Simulation summary

Within OFR2, indium incorporated on the tin sublattice in YRh$_2$Sn [I4/mmm, #139] (1-in-8 replacement) (remark: doubtful: it includes the strain energy of another functional's geometry) is found to have an energy of substitution of 0.1 eV.